C5H5Br2N (space group Pca21), at 4.5 GPa by PET-MAD-S 1.6+D3(BJ) (machine-learned potential) (remark: without LO-TO splitting) -> highest-frequency Γ mode without LO–TO splitting 3271 cm-1
RuVLiSi (space group F-43m) by SG4 (remark: without LO-TO splitting) -> highest-frequency Γ mode without LO–TO splitting 510 cm-1
SnY2C (space group P63/mmc) by PET-OMat-S (machine-learned potential) (remark: without LO-TO splitting) -> highest-frequency Γ mode without LO–TO splitting 460 cm-1
HfSi3S8 (space group C2/m) by SevenNet-l3i5 (machine-learned potential) (remark: without LO-TO splitting) -> highest-frequency Γ mode without LO–TO splitting 490 cm-1
MnScCsI6 (space group P312) by PET-OMat-S (machine-learned potential) (remark: without LO-TO splitting) -> highest-frequency Γ mode without LO–TO splitting 213 cm-1
Al4RuCoRh2 (space group R-3m) by PET-OMat-S (machine-learned potential) (remark: without LO-TO splitting) -> highest-frequency Γ mode without LO–TO splitting 348 cm-1
CrMgRbCl6 (space group P312) by PET-OMat-S (machine-learned potential) (remark: without LO-TO splitting) -> highest-frequency Γ mode without LO–TO splitting 338 cm-1
TiZr3S (space group Pm-3m) by MACE-MPA-0 (machine-learned potential) (remark: without LO-TO splitting) -> highest-frequency Γ mode without LO–TO splitting 403 cm-1
LiNaFr2S2 (space group P-4m2) by PET-MAD-S 1.6 (machine-learned potential) (remark: without LO-TO splitting) -> highest-frequency Γ mode without LO–TO splitting 285 cm-1
platinous sulfide (space group P42/mmc), biaxial ε∥ = -0.75%, (001) plane by PET-OMAD-S (machine-learned potential) (remark: without LO-TO splitting) -> highest-frequency Γ mode without LO–TO splitting 462 cm-1
TaAlW2Mo2 (space group I4/mmm) by PET-OMat-S (machine-learned potential) (remark: without LO-TO splitting) -> highest-frequency Γ mode without LO–TO splitting 309 cm-1
InZn2Y2 (space group P4/mbm) by PBEsol (remark: without LO-TO splitting) -> highest-frequency Γ mode without LO–TO splitting 215 cm-1
Co4PtFe3 (space group P4/mmm) by PET-OMat-S (machine-learned potential) (remark: without LO-TO splitting) -> highest-frequency Γ mode without LO–TO splitting 292 cm-1
Cd4SSe2Te (space group P-4m2) by Stillinger-Weber (force field) (remark: without LO-TO splitting) -> highest-frequency Γ mode without LO–TO splitting 364 cm-1
Ni8CuAu3 (space group P-6m2) by EAM (force field) (remark: without LO-TO splitting) -> highest-frequency Γ mode without LO–TO splitting 245 cm-1
RuZrTi2N4 (space group P-6m2) by SevenNet-l3i5 (machine-learned potential) (remark: without LO-TO splitting) -> highest-frequency Γ mode without LO–TO splitting 499 cm-1